DFT results

Crystal; Symmetry; Method; Remark; Result
Co2NbW; P21/m; r²SCAN; -; "crystal density 11.93 g cm⁻³; E_compound − E_competing phases 103 meV/atom; cohesive energy per atom 5.93 eV atom⁻¹; density of states at the Fermi level 0.94 per eV per atom"
Bi2HfO6Pd; R-3m; r2SCAN+rVV10; -; "crystal density 9.17 g cm⁻³; E_compound − E_competing phases 255 meV/atom; cohesive energy per atom 5.04 eV atom⁻¹; density of states at the Fermi level 0.35 per eV per atom"
BaCdOS; I-4m2; HSE06; -; calculated E_g 1.3 eV
NiSe6SnY2; Pnma; r2SCAN+rVV10; -; formation energy per atom -1.3 eV atom⁻¹
As8Ba11Fe6O40; C2; r²SCAN; -; "largest atom-resolved magnetic moment 3.48 μ_B; magnetization 0.00 T; E(lowest non-FM order) − E(FM) -367 meV per magnetic atom"
O5Si2Zn; Cmme; r2SCAN+rVV10; -; calculated smallest direct band-gap energy E_g,dir 4.89 eV
Ga3LaO3; P1; r²SCAN; -; "crystal density 6.62 g cm⁻³; E_compound − E_competing phases 61 meV/atom; cohesive energy per atom 5.05 eV atom⁻¹; density of states at the Fermi level 0.07 per eV per atom"
B2CoFe3; Cmmm; revTPSS; -; "crystal density 7.94 g cm⁻³; density of states at the Fermi level 0.62 per eV per atom"
V3(PO4)2; C2/m; r2SCAN+U; -; formation energy per atom -2.4 eV atom⁻¹
Sc4Si3; Pnma; r²SCAN; -; formation energy per atom -0.7 eV atom⁻¹
Cu2Zn3S4; P41212; r2SCAN+rVV10; -; "crystal density 4.69 g cm⁻³; E_compound − E_competing phases 48 meV/atom; cohesive energy per atom 3.52 eV atom⁻¹"
Cr3Ga5Sr; P4/nmm; r²SCAN; the magnetic order is undecided; "largest atom-resolved magnetic moment 3.02 μ_B; magnetization 0.00 T; modulus of the electron spin polarization P(E_F) 0.00 %"